Simulation summary

Sr2AgF8 (space group Immm, #71)
functional: r2SCAN meta-GGA
magnetic moment: 0.00 μB/atom

Ra2ScWO6 (space group R-3m, #166)
functional: r²SCAN+U
magnetic moment: 0.00 μB/atom

TlCuUTe4 (space group P21/m)
functional: r²SCAN+rVV10
magnetic moment: 0.00 μB/atom

Sc2MgCrC (space group P4/mmm)
functional: r2SCAN meta-GGA
magnetic moment: 0.42 μB/atom

Na2Co(PO4)F (space group Pbcn, #60)
functional: r²SCAN+U
magnetic moment: 0.00 μB/atom

ScFe2Si2 (space group I4/mmm, #139)
functional: r2SCAN meta-GGA
magnetic moment: 0.97 μB/atom

KCu2HfBr8 (space group P-1, #2)
functional: r²SCAN+rVV10
magnetic moment: 0.00 μB/atom

Zr3Fe5P4 (space group Pm, #6)
functional: r2SCAN meta-GGA
magnetic moment: 0.00 μB/atom